First-principles data

Q: What does DFT-r2SCAN give for a (100) slab of ScMgCo4 (F-43m, No. 216) (terminated by a half layer of Mg, with 2 Co beneath)?
A: The work function Φ is 4.0 eV.

Q: What does DFT-r2SCAN give for a (01-12) slab of Cu3O2 (R-3m, No. 166) (terminated by a half layer of Cu, with O beneath)?
A: The work function Φ is 5.7 eV.

Task: estimate the DFT-r2SCAN result for the (001) surface of D022 VAl3 (I4/mmm) (ending in 2 Al over VAl).
Answer: work function Φ 4.2 eV

Task: estimate the DFT-r2SCAN result for the (100) surface of Sc2MnRh5B2 (P4/mbm) (ending in B over Rh).
Answer: work function Φ 4.8 eV

Q: What does DFT-r2SCAN give for a (10-10) slab of DyNiP (P6_3/mmc, No. 194) (terminated by a half layer of Dy, with NiP beneath)?
A: The work function Φ is 2.9 eV.

Q: What does DFT-r2SCAN give for the (131) surface of Ti3AuAl2 (Cmmm) (ending in Ti3AuAl2 over Ti3AuAl2)?
A: The work function Φ is 4.3 eV.

Q: What does DFT-r2SCAN give for a (010) slab of ordered Ga0.75Al0.25 (Cmmm, No. 65) (terminated by a half layer of Ga, with GaAl beneath)?
A: The work function Φ is 4.3 eV.

Task: estimate the DFT-r2SCAN result for a (101) slab of Hf3Ni4Sb4 (I-42m, No. 121) (Ni-terminated, with HfSb and Ni beneath).
Answer: work function Φ 4.1 eV

Q: What does DFT-r2SCAN give for the (010) surface of ScNiSi3 (Cmmm) (ending in 2 Si over Ni)?
A: The work function Φ is 5.4 eV.

Q: What does DFT-r2SCAN give for a (10-10) slab of GdPdZn (P-62m, No. 189) (Zn-terminated, with Pd beneath)?
A: The work function Φ is 3.9 eV.

Q: What does DFT-r2SCAN give for a (041) slab of YRhB4 (Pbam, No. 55) (terminated by 2 B, with B beneath)?
A: The work function Φ is 4.0 eV.

Q: What does DFT-r2SCAN give for a (11-20) slab of Zr6CoAs2 (P-62m, No. 189) (terminated by 2 Zr, with CoAs2 beneath)?
A: The work function Φ is 3.2 eV.